Calculated properties

compound; symmetry; system; method; remark; highest zone-center phonon [cm-1]
TiNbWAl; P4mm, no. 99; -; BEEF-vdW; without LO-TO splitting; 306
K2NbBiO6; Fm-3m, no. 225; -; DFT (PBEsol); without LO-TO splitting; 802
NaH2I; P21/m, no. 11; -; PBEsol+D3(BJ); without LO-TO splitting; 3970
CaC4S4; I41/amd; -; DFT (PBEsol); without LO-TO splitting; 2143
AuCuGa2Se4; I-4, no. 82; on the lattice of AuCuIn2Se4; DFT (PBEsol); without LO-TO splitting; 201
CaPdAg4; F-43m, no. 216; -1% biaxial strain in the (111) plane; DFT (r2SCAN); without LO-TO splitting; 263
Cd3Zn2Se2Te3; Imm2, no. 44; -; DFT (r2SCAN); without LO-TO splitting; 196
TiSiC2; R3m, no. 160; -; DFT (PBEsol); without LO-TO splitting; 753
Ga4AlBN6; R3, no. 146; at 2 GPa; DFT (r2SCAN); without LO-TO splitting; 811
ordered Hf0.5Zr1.5Hg; P4mm, no. 99; on the lattice of HfZr3Pt2; hybrid DFT (HSE06); without LO-TO splitting; 249
GaB2N2P; I-4m2, no. 119; +2.4% biaxial strain in the (001) plane, other dimensions held; DFT (PBEsol); without LO-TO splitting; 884
ordered MgS0.2Te0.8; I-4, no. 82; -; hybrid DFT (HSE06); without LO-TO splitting; 305
Ni4Zn3Al; I4/mmm, no. 139; at 5 GPa; hybrid DFT (HSE06); without LO-TO splitting; 341
MgCu2SiS2Se2; Fmm2, no. 42; -; DFT (r2SCAN); without LO-TO splitting; 468
BaSr2Bi2; P-3m1, no. 164; on the lattice of BaSr2Sb2; DFT (PBEsol); without LO-TO splitting; 122
La2Y2PSbBi2; P2/m, no. 10; +2.4% biaxial strain in the (100) plane, other dimensions held; DFT (PBEsol); without LO-TO splitting; 206